Task: estimate the PBEsol+D3(BJ) result for the neutral Hg self-interstitial (Hg_{i}) in Hg6MgTe7 [#8] (cell size N_atoms = 42).
Answer: calculated energy gap between occupied and unoccupied states 0.000 eV

Task: estimate the DFT-PBEsol result for Ga4ZnMn5 (110) [#123] (thickness t = 7.6 Å).
Answer: calculated bandgap energy 0.00 eV

Task: estimate the DFT-PBEsol result for a (100) thin film of lanthanum vanadite (thickness ≈ 8 Å, S substituted for the outermost O).
Answer: maximum atom-resolved spin moment 1.500 Bohr magnetons

Q: What does DFT-PBEsol give for Y5LaSb6 (010) [#12] (thickness t = 19.6 Å)?
A: The DOS near EF (about ±0.2 eV) is 0.248 states/eV per atom.